DFT results

Compound, Symmetry, Case, Method, Remark, Result
Lu2BiO2, I4/mmm, "(101) surface, 7.2 Å film", HSE06 hybrid DFT, doubtful, work function 2.8 eV
Cd₄Se₃Te, "Pc, No. 7", "Sb-on-Se substitution (site 1 of 3), 1 in every 12 substituted", TASK, -, calculated largest spacing between adjacent energy levels near the Fermi level 1.310 eV; calculated ε(lowest unoccupied) − ε(highest occupied) 0.000 eV